Simulation summary

| formula | system | theory | remark | ⁶⁹Ga isotropic hyperfine coupling [MHz] | dipolar hyperfine coupling T(⁶⁹Ga) (A∥ = A_iso + 2T) [MHz] |
|---|---|---|---|---|---|
| gallium mononitride (GaN) | manganese–beryllium defect pair (Mn_Ga–Be_i), charge +1, spin 5/2, about Cs symmetry, nucleus: Ga with 4 N at 1.91 to 1.97 Å, 3.21 Å from the atom with the most spin | PBEsol on HSE06 geometries | the isotropic part lacks core polarization | 18.2 | 1.05 |